First-principles data

(111) face of Si with one Si–H bond per top-layer atom, ordered monolayer of the alkyne C12H5F17 (Si-H* + R-C≡CH → Si-CH=CHR*, R = 1H,1H,2H,2H-perfluorodecyl), areal density 2.61 nm⁻², 1-molecule supercell / BEEF-vdW on rev-vdW-DF2 geometries (remark: this kind of calculation missed its lab check; such changes were mostly too negative) / change in work function on coating (the step in the vacuum level, with no band bending) 0.66 eV